First-principles data

[ωB97X-D3(BJ)] gas-phase reaction Mo(N(CH3)2)4 + SiH3OH → Mo(N(CH3)2)3(OSiH3) + HN(CH3)2, second reactant: a molecular model of a lone silanol, in its smallest model; surface modeled: silica: length of the reacting Mo–N bond in the first reactant = 1.93 Å, MBO of the reacting Mo–N bond in reactant 1 = 0.96, q(Mo) (Hirshfeld, reactant 1) = 0.64 e, r(H-O) for the reacting bond of reactant 2 = 0.96 Å, Mayer bond order in reactant 2 of the H–O bond involved in the reaction = 0.94